DFT results

SrLaAgTeSe2 (No. 63) | r²SCAN+rVV10 and r²SCAN | strongest IR peak position: 127 1/cm | maximum IR mode intensity: 446 km/mol | total intensity of the IR-active modes: 1168 km/mol | ω_LO,max: 192 1/cm
MnIn2TiO6 (R3), at 300 K | r²SCAN+U | frequency below which phonons contribute 50% of κ_L in 100 nm grains: 77 1/cm | frequency below which phonons contribute 90% of κ_L in 100 nm grains: 175 1/cm
BaAg2S2 (P-3m1) | r²SCAN | static k value: 15
fergusonite thulium orthoniobate | r²SCAN | square root of the per-axis mean-square displacement (MSD) of Tm at 0 K: 0.030 angstrom | square root of the per-axis mean-square displacement (MSD) of Nb at 0 K: 0.032 angstrom | square root of the per-axis mean-square displacement (MSD) of O at 0 K: 0.055 angstrom
AgBS2 (No. 122) | r²SCAN (remark: signs depend on the cell's orientation) | electronic EO coefficient r41^el: -1.34 pm/V | electronic EO coefficient r63^el: -1.22 pm/V
Li3Ag2Ge3 (Pn-3m) | HSE06 + spin-orbit coupling | electrical conductivity per relaxation time σ/τ of the undoped material at 300 K: 390 ×10¹⁸ per Ω m s | electrical conductivity per relaxation time σ/τ of the undoped material at 600 K: 420 ×10¹⁸ per Ω m s | electrical conductivity per relaxation time σ/τ of the undoped material at 900 K: 450 ×10¹⁸ per Ω m s
lithium chromium diphosphate (LiCrP2O7) (No. 4), for T = 600 K | r²SCAN+U | κ_ph ∥ a: 3.3 W/mK | phonon thermal conductivity along b: 2.8 W/mK | lattice thermal conductivity along the c axis: 2.8 W/mK
Rb2ThF6 (P-62m) | r²SCAN | square root of the per-axis mean-square displacement (MSD) of Rb at 0 K: 0.050 angstrom | square root of the per-axis mean-square displacement (MSD) of Th at 0 K: 0.030 angstrom | square root of the per-axis mean-square displacement (MSD) of F at 0 K: 0.066 angstrom
NASICON-type magnesium titanium phosphate, negative charge carriers (e⁻) | r²SCAN + spin-orbit coupling (remark: The electrons are so heavy that they may hop rather than move in bands, which the calculation assumes) | peak thermoelectric power factor per relaxation time at 300 K: 2.4 ×10¹⁰ W/(m K² s) | peak thermoelectric power factor per relaxation time at 600 K: 2.7 ×10¹⁰ W/(m K² s) | peak thermoelectric power factor per relaxation time at 900 K: 2.7 ×10¹⁰ W/(m K² s)
Na(H3PO4)(HSO4) (P21), electrons | r²SCAN + spin-orbit coupling | Seebeck coefficient S at T = 300 K and doping concentration 1e+18 cm⁻³: -412 μV K⁻¹ | Seebeck coefficient S at T = 300 K and doping concentration 1e+19 cm⁻³: -220 μV K⁻¹ | Seebeck coefficient S at T = 300 K and doping concentration 1e+20 cm⁻³: -72 μV K⁻¹
La2TiVO6 (No. 14) | r²SCAN+U | energy above the hull (EAH): 0.0 meV/atom | density: 6.32 g/cc
Pb4IF7 (No. 63) | HSE06 | electronic dielectric constant: 3.82 | refractive index (RI): 1.96 | linear birefringence: 0.082 | reflectance in the transparent region below the gap: 0.105 | electronic polarizability: 26.5 Å³ per formula unit
NiTi(PO4)2 (No. 11) | HSE06 | electronic dielectric constant: 3.41 | refractive index (RI): 1.85 | linear birefringence: 0.050 | reflectance in the transparent region below the gap: 0.088 | electronic polarizability: 14.6 Å³ per formula unit
Mn2Ge (No. 194), for T = 600 K | r²SCAN | median mean free path of heat carriers: 3.2 nm | median velocity of the phonons responsible for heat conduction: 2.5 km s⁻¹ | κ-weighted median phonon relaxation time: 1.4 ps
LaCO (No. 12), p-type transport | HSE06 + spin-orbit coupling | Seebeck coefficient S at T = 600 K and doping concentration 1e+18 cm⁻³: 736 μV K⁻¹ | Seebeck coefficient S at T = 600 K and doping concentration 1e+19 cm⁻³: 538 μV K⁻¹ | Seebeck coefficient S at T = 600 K and doping concentration 1e+20 cm⁻³: 341 μV K⁻¹ | Seebeck coefficient S at T = 600 K and doping concentration 1e+21 cm⁻³: 157 μV K⁻¹
TaMnCoAl (F-43m), electrons | HSE06 + spin-orbit coupling | Seebeck coefficient S at T = 300 K and doping concentration 1e+18 cm⁻³: -622 μV K⁻¹ | Seebeck coefficient S at T = 300 K and doping concentration 1e+19 cm⁻³: -425 μV K⁻¹ | Seebeck coefficient S at T = 300 K and doping concentration 1e+20 cm⁻³: -240 μV K⁻¹ | Seebeck coefficient S at T = 300 K and doping concentration 1e+21 cm⁻³: -121 μV K⁻¹
PS2F (No. 52) | r²SCAN+rVV10 | mean on-site interatomic force constant (IFC) for P: 430 N/m | mean on-site interatomic force constant (IFC) for S: 185 N/m | mean on-site interatomic force constant (IFC) for F: 189 N/m
Ag2InF5 (No. 63) | r²SCAN + spin-orbit coupling (remark: The undoped crystal's own electrons and holes change the coefficient by 10 μV/K or more up to 10¹⁸ per cm³ at 900 K, and the second set's often at heavier doping and lower temperature too. Those values hang on the gap, and on giving electrons and holes the same relaxation time. r2SCAN usually makes a gap too narrow. HSE06 gives these bands a gap of 2.94 eV; The holes are so heavy that they may hop rather than move in bands, which the calculation assumes) | a-axis electrical conductivity per relaxation time σ/τ of the undoped material at 900 K: 0.0012 ×10¹⁸ per Ω m s | σ_b/τ (undoped, 900 K): 0.0013 ×10¹⁸ per Ω m s | relaxation-time-normalized electrical conductivity of the undoped crystal parallel to the c axis at 900 K: 0.0011 ×10¹⁸ per Ω m s
ZnBeS2 (No. 115) | r²SCAN | electronic dielectric constant: 5.21 | ionic dielectric constant ε_ion: 2.81 | refractive index (RI): 2.28 | linear birefringence: 0.026 | reflectance in the transparent region below the gap: 0.153 | electronic polarizability: 9.41 Å³ per formula unit
InGeTe3 (No. 148), for T = 300 K | r²SCAN+rVV10 | median mean free path of heat carriers: 35 nm | median velocity of the phonons responsible for heat conduction: 1.7 km s⁻¹ | κ-weighted median phonon relaxation time: 18 ps
LiFeSe4O10 (No. 30) | r²SCAN+U and HSE06 | strongest IR peak position: 702 1/cm | maximum IR mode intensity: 2415 km/mol | total intensity of the IR-active modes: 13376 km/mol | ω_LO,max: 911 1/cm
copper magnesium tin selenide (Cu2MgSnSe4) (No. 111), negative charge carriers (e⁻) | HSE06 + spin-orbit coupling | maximum power factor divided by relaxation time at 300 K with a Seebeck coefficient magnitude of at least 100 μV/K: 1.8 ×10¹⁰ W/(m K² s) | maximum power factor divided by relaxation time at 600 K with a Seebeck coefficient magnitude of at least 100 μV/K: 7.0 ×10¹⁰ W/(m K² s)
barite-type barium chromate(VI), p-type transport | r²SCAN + spin-orbit coupling (remark: The holes are so heavy that they may hop rather than move in bands, which the calculation assumes) | peak thermoelectric power factor per relaxation time at 300 K: 11 ×10¹⁰ W/(m K² s) | peak thermoelectric power factor per relaxation time at 600 K: 16 ×10¹⁰ W/(m K² s) | peak thermoelectric power factor per relaxation time at 900 K: 17 ×10¹⁰ W/(m K² s)
BaBiO(BO3) (No. 62) | r²SCAN | square root of the per-axis mean-square displacement (MSD) of Ba at 0 K: 0.038 angstrom | square root of the per-axis mean-square displacement (MSD) of Bi at 0 K: 0.033 angstrom | square root of the per-axis mean-square displacement (MSD) of B at 0 K: 0.056 angstrom | square root of the per-axis mean-square displacement (MSD) of O at 0 K: 0.063 angstrom